Simulation summary

| Compound | Symmetry | System | Method | Remark | Binding energy of the complex (C$_\text{O}^{-}$ + Cu$_\text{i}^{+}$ ⇌ (C$_\text{O}$–Cu$_\text{i}$)$^{0}$, > 0 is attractive) [eV] | Binding energy of the complex (C$_\text{O}^{2-}$ + Cu$_\text{i}^{+}$ ⇌ (C$_\text{O}$–Cu$_\text{i}$)$^{-}$, > 0 is attractive) [eV] |
|---|---|---|---|---|---|---|
| monoclinic HfO2 | P21/c | C on O's site next to interstitial Cu | DFT-r2SCAN | a level of C_O–Cu_i may be missing | 1.77 | 1.80 |